Within PW6B95-D3(BJ)//ωB97X-D3(BJ), the gas-phase oxidative addition Pt(CH3)2(CO) + Si2H6 → Pt(SiH3)2(CH3)2(CO) (remark: the same calculation in ωB97M-V missed its lab check on activation energies) is found to have an enthalpy barrier at 298 K with respect to the free reactants on the singlet potential energy surface of -51.4 kJ mol⁻¹. Within DFT (r2SCAN), fcc iridium (remark: not checked against measurements) is found to have a product of bulk resistivity and electron mean free path, ρ₀λ, for constant mean free path of 3.73 ×10⁻¹⁶ Ω m². Within rev-vdW-DF2//PBE0-D3(BJ), the gas-phase reaction AlH2F → AlHF + H (remark: not checked against measurements) is found to have a molar reaction enthalpy at 298 K of 341.7 kJ mol⁻¹. A H_O center in B1 magnesium monoxide (q = +1, n_def = 1 × 10²⁰ cm⁻³, no scattering by free carriers) was studied in HSE06 (partly with r2SCAN force constants) + T-matrix and Boltzmann transport (remark: the same calculation in r2SCAN missed its lab check on dopants that give free carriers; the defect's scattering is probably a little low), where its mean phonon scattering rate at 2 THz due solely to defect-induced IFC changes equals 0.34 ns⁻¹, its mean phonon scattering rate at 3 THz due solely to defect-induced IFC changes equals 1.7 ns⁻¹, its mean phonon scattering rate at 4 THz due solely to defect-induced IFC changes equals 4.6 ns⁻¹, its mean phonon scattering rate at 6 THz due solely to defect-induced IFC changes equals 55 ns⁻¹, its mean phonon scattering rate at 8 THz due solely to defect-induced IFC changes equals 47 ns⁻¹ and its mean phonon scattering rate at 12 THz due solely to defect-induced IFC changes equals 98 ns⁻¹. The reaction O-H* + HfCl4 → O-HfCl3* + HCl at a full inhibitor layer of ethanol (bound by EtOH + OH* → C2H5O* + H2O; 4.7 per nm²), less one molecule per cell, on a-Ta2O5 (4.7 OH/nm²) (1.27 nm² surface unit cell) was studied in ωB97M-V//r2SCAN+rVV10 (remark: not checked against measurements; one patch of a glass that a learned potential made; the slab has a lower form), where its transition-state energy referenced to the reactants at infinite separation equals -1.18 eV, its transition-state energy relative to the adsorbed state equals 0.37 eV, its shift of the transition-state energy by the inhibitor, inhibited less uninhibited surface, each at its best site equals 0.19 eV, its reaction energy to the adsorbed products, relative to the separated reactants equals -1.69 eV and its ΔE, separated reactants → separated products equals -1.70 eV. SiH2Cl(ads) on the mixed Si–Ti termination of C54-TiSi2(131) (unit cell edges a < b < c) was studied in optB88-vdW//rev-vdW-DF2 (remark: the same calculation in rev-vdW-DF2 missed its lab check), where its formation energy referenced to gas-phase SiH4, HCl and H2 equals -2.28 eV. An O atom (bonded to 3 Ga at 1.87 to 1.99 Å) in amorphous Ga2O3 (quenched sample no. 3, free of defects) was studied in r2SCAN with semicore states (remark: such values missed their lab check; a learned potential made the glass), where its C_Q (e²qQ/h) of ¹⁷O equals 4.61 MHz. Within r2SCAN+rVV10, MoO2Cl2 adsorbed on a full inhibitor layer of (dimethylamino)trimethylsilane (bound by SiMe3(NMe2) → SiC3H9* + C2H6N*; 0.8 per nm²) on bare a-HfO2 (1.19 nm² surface unit cell) (remark: not checked against measurements; includes a rearrangement of the surface; one patch of a glass that a learned potential made) is found to have an E_ads of the molecule (negative = bound) of -1.62 eV. Within ωB97X-D3(BJ), gaseous NFCl2⁻ (doublet, in loosely held pieces, anion of: dichlorofluoroamine) is found to have a vibrational wavenumber in the harmonic approximation (mode 1 out of 6, lowest first) of 75 cm-1, a vibrational wavenumber in the harmonic approximation (mode 2 out of 6, lowest first) of 90 cm-1, a vibrational wavenumber in the harmonic approximation (mode 3 out of 6, lowest first) of 160 cm-1, a vibrational wavenumber in the harmonic approximation (mode 4 out of 6, lowest first) of 423 cm-1, a vibrational wavenumber in the harmonic approximation (mode 5 out of 6, lowest first) of 731 cm-1 and a vibrational wavenumber in the harmonic approximation (mode 6 out of 6, lowest first) of 955 cm-1. Within transition-state theory on ωB97M-V//PBE0-D3(BJ), the gas-phase reaction Si(nPr)Cl3 + HF → Si(nPr)FCl2 + HCl (remark: not checked against measurements; the barrier from the reactants' complex may be much higher) is found to have a lg(k′/s⁻¹) at 200 °C and 100 Pa coreactant partial pressure, pseudo-first-order of -10.1, a lg(k′/s⁻¹) at 300 °C and 100 Pa coreactant partial pressure, pseudo-first-order of -7.9 and a lg(k′/s⁻¹) at 400 °C and 100 Pa coreactant partial pressure, pseudo-first-order of -6.3. A Ga atom (bonded to 3 O at 1.75 to 1.83 Å and 1 F at 1.92 Å; bonded to the added F; 1.1 Å into the amorphous InGa3Zn2O8 from the interface) at an O vacancy with added F (charge +1; 0.8 Å into the amorphous InGa3Zn2O8 from the interface) in a stack of a-HfO2/a-InGa3Zn2O8 stack was studied in HSE06 ΔSCF (remark: atoms' shifts narrowly missed their lab check; one small model of the interface; includes a wider rearrangement of the stack), where its ΔEB(Ga 2p) referenced to the average line position inside the a-InGa3Zn2O8 layer without the defect equals 0.09 eV. A Nb_In center in cubic indium sesquioxide (In position of site symmetry C2, defect charge +2, defect density 1E20/cm³, 300 K, BTE-RTA, electron-phonon scattering not included) was studied in HSE06 (partly with r2SCAN force constants) + T-matrix and Boltzmann transport (remark: the same calculation in r2SCAN missed its lab check on dopants that give free carriers; the defect's scattering is probably a little low), where its phonon frequency f_50 at 50% of the accumulated κph equals 1.5 THz and its phonon mean free path ℓ at which the normalised accumulated κ is 50% equals 120 nm. Slip by 1/2[1-10] on (111) in NbC (Fm-3m) was studied in DFT (r2SCAN) (remark: not checked against measurements), where its unstable stacking fault energy γ_usf with in-plane relaxation also allowed equals 1602 mJ/m² and its fractional slip displacement at the energy maximum, with lateral as well as normal relaxation equals 0.28. Within DFT (r2SCAN), an O atom (bonded to 1 Ga and 2 Zn; to 2 Ga and 1 Zn without the defect; 2.90 Å from the defect) at an O vacancy holding one H (charge +1; as H on metal; the missing O was bonded to 1 In and 2 Ga; nearest metals Ga at 2.1 Å, Ga at 2.4 Å, In at 2.7 Å, Zn at 3.2 Å and Zn at 3.2 Å) in amorphous In-Ga-Zn-O (In:Ga:Zn = 2:1:2) (remark: such values missed their lab check; a learned potential made the glass) is found to have a C_Q (e²qQ/h) of ¹⁷O of 4.46 MHz and an EFG asymmetry parameter η of 0.83. the polar Pca2₁ phase of Hf0.5Zr0.5O2 with 6.25 cat.% Sr and compensating vacancies on 3.12% of O sites ((111) thin film under +2% epitaxial strain, equal biaxial, one Hf15Zr15Sr2O62 SQS supercell, single-domain, Cartesian 1 along the longest lattice vector of the polar cell, 3 along +P with fluorite as the zero of polarization) was studied in DFT (PBEsol) (remark: not checked against measurements; the polar phase is strongly distorted; the atoms moved further after the cell was relaxed, which leaves some stress), where its d33,f along the film normal equals 3.10 pm/V. Within CCSD(T)//PBE0-D3(BJ), the gas-phase reaction Zn(NCO)2 → Zn(NCO) + NCO (remark: not checked against measurements) is found to have a bond dissociation energy at 298 K (as an enthalpy) of 439.4 kJ mol⁻¹. the V⁺ + OH⁻ ion-pair channel in electron collisions with gas-phase V(OH) was studied in CCSD(T)//ωB97X-D3(BJ) (remark: not checked against measurements), where its reaction threshold energy from thermochemistry at 0 K equals 9.44 eV. Within PBEsol + Landauer transport, the Σ37 (750)[001] symmetric tilt grain boundary in fcc Rh (remark: the same calculation in r2SCAN missed its lab check) is found to have a RA product of 0.243 fΩ m², an average reflection probability R of 36.1 % and a G/A (Landauer) of 1.486 ×10¹⁵ S/m². The W_Hf–O_i complex in hafnium zirconate (#7) (polar orthorhombic phase, Hf and Zr in alternate (001) planes, charge +2, on the O site with 2 Zr at 2.04 to 2.16 Å and 1 Hf at 2.13 Å, atom: W with 7 O at 1.86 to 2.14 Å, part of the defect) was studied in PBEsol ΔSCF on r2SCAN geometries (remark: such values missed their lab check, which had only other elements), where its W 4f core-level binding energy shift relative to substitutional W on the Hf site in charge state +2 equals -0.08 eV. Within B2GP-PLYP-D3(BJ)//ωB97X-D3(BJ), the electron-induced loss of a singly charged iodine cation from gas-phase AlFI leaving neutral AlF and 2 free electrons (remark: not checked against measurements) is found to have a reaction threshold energy from thermochemistry at 0 K of 11.78 eV. Within r2SCAN on r2SCAN+rVV10 geometries, reacted O3 (split into O (on Cu) and O2 (on Cu)) on bare Cu(100) (coverage 0.99 per nm²) (remark: other products may be lower) is found to have a Φ (with adsorbate) of 5.15 eV. gaseous MoCl(CO)3 (name: tricarbonylchloromolybdenum) was studied in binary-encounter-Bethe (BEB) theory on Hartree-Fock orbitals with an ωB97M-V threshold (remark: not checked against measurements; Hartree-Fock's electronic state may differ from DFT's), where its total electron-impact ionization cross section at 70 eV equals 14.8 Å², its total electron-impact ionization cross section at 100 eV equals 14.9 Å², its total electron-impact ionization cross section at 200 eV equals 12.4 Å², its total electron-impact ionization cross section at 500 eV equals 7.58 Å² and its total electron-impact ionization cross section at 1000 eV equals 4.68 Å². Within rev-vdW-DF2, C adatom layer on NiSi(111) terminated by both Ni and Si atoms (1.16 nm² surface supercell) (remark: not checked against measurements; the surface itself rearranges) is found to have an integral formation energy per adsorbate at 6.9 nm⁻², CH4(g)/H2(g) references of 2.05 eV, an integral formation energy per adsorbate at 8.6 nm⁻², CH4(g)/H2(g) references of 2.09 eV, an integral formation energy per adsorbate at 9.5 nm⁻², CH4(g)/H2(g) references of 2.17 eV and an integral formation energy per adsorbate at 10.4 nm⁻², CH4(g)/H2(g) references of 2.23 eV. the gas-phase reaction TeMe(vinyl) → TeMe + vinyl was studied in a collision-limit estimate on PBE0-D3(BJ) (remark: not checked against measurements; spin-orbit coupling is treated only roughly), where its upper limit of log10 k∞ (k∞ in s⁻¹) at 200 °C equals -9.9, its upper limit of log10 k∞ (k∞ in s⁻¹) at 300 °C equals -4.9 and its upper limit of log10 k∞ (k∞ in s⁻¹) at 400 °C equals -1.5. the formation of surface-bound ethylcyclopentadienyl and SiH3 from adsorbed cyclo[C(CH2CH3)(SiH3)CHCHCHCH] on the Si termination of CoSi2(111) was studied in r2SCAN+rVV10//rev-vdW-DF2 (remark: the same calculation in rev-vdW-DF2 missed its lab check), where its reaction barrier measured from the adsorbed reactant equals 0.69 eV and its transition-state energy relative to the gas-phase reactant equals 0.06 eV. Within r2SCAN+rVV10, 4H hexagonal BiAlO3 (stress-free) (remark: not checked against measurements; the 4H hexagonal cell's phonons weren't tested) is found to have an energy difference ΔE relative to the perovskite structure of 206.0 meV per formula unit. Within LAK on r2SCAN geometries, an O atom (bonded to 1 Ga and 2 Zn; to 2 Ga and 1 Zn without the defect; 2.83 Å from the defect) at interstitial H (charge -1; as H on metal; nearest metals Ga at 1.5 Å, Ga at 1.9 Å, Ga at 3.1 Å, Ga at 3.6 Å and In at 3.8 Å) in amorphous In-Ga-Zn oxide (In:Ga:Zn = 2:3:1) (remark: such values missed their lab check; a learned potential made the glass; usually not the lowest form at this charge; includes a lasting rearrangement of the glass; the sign means little, as η is near 1) is found to have a C_Q (e²qQ/h) of ¹⁷O of -4.03 MHz. Within B2GP-PLYP-D3(BJ)//ωB97X-D3(BJ), gaseous P(SH) (name: (sulfanyl)phosphorus) (remark: the singlet is spin-contaminated, so the true gap may differ much; a ground state's spin is unsure) is found to have a ΔE_elec(singlet − triplet) of 0.17 eV. an isolated pair of neutral He and Ar atoms (lowest electronic state found, head-on collision, by centre-of-mass energy) was studied in scalar-relativistic Hartree-Fock (remark: the same calculation in r2SCAN missed its lab check on noble gases' repulsion below 80 eV), where its classical turning point at 1000 eV equals 0.1907 Å and its classical turning point at 3000 eV equals 0.0963 Å. A surface Si atom (bonded to 3 O, and to C of the adsorbate; 1.4 Å below the adsorbate-free surface's top heavy atom) beside reacted CF2 (inserted into a surface Si-O bond) on a-SiO2 (4.1 OH/nm²) (0.69 nm⁻² coverage) was studied in HSE06 ΔSCF on r2SCAN+rVV10 geometries (remark: its lab check passed, but had no case like this; one small patch, and a learned potential made the glass; the surface is metastable, as it has a lower form; other products may be lower), where its Si 2p3/2 BE (vs. E_vac of the adsorbate-free surface, one-point calibration to experiment) equals 108.41 eV and its binding energy offset of the silicon 2p3/2 photoemission peak from the substrate's own peak equals -0.50 eV. One Kr atom in P-doped amorphous SiO2 (PSG) with eight Si atoms for every P atom (simulation cell Si32P4O74) was studied in rev-vdW-DF2 on r2SCAN+rVV10 geometries (remark: not checked against measurements; the glass is a bond-switching model), where its E(host + gas) − E(host) − E(free gas) at the most stable site (median of 5 cells) equals -0.21 eV. Within DFT (r2SCAN), an O atom (bonded to 1 In and 2 Zn; 2.76 Å from the defect) at interstitial H (charge -1; as a hydroxyl; nearest metals Ga at 2.5 Å, Zn at 2.8 Å, In at 2.9 Å, Ga at 3.0 Å and Zn at 3.3 Å) in amorphous In-Ga-Zn oxide (In:Ga:Zn = 1:1:2) (remark: not checked against measurements; a learned potential made the glass; metals trap two of the electrons, and in HSE06 such forms are almost never as stable as charge +1; includes a lasting rearrangement of the glass; without the cell's charged background, about 0.2 eV higher per unit of positive charge; with the core hole its sign may differ) is found to have an O 1s binding energy shift in the initial-state approximation, relative to the O mean in the pristine film of -0.68 eV and a ΔEB(O 1s, initial state) with respect to the same site in the defect-free cell of 0.07 eV.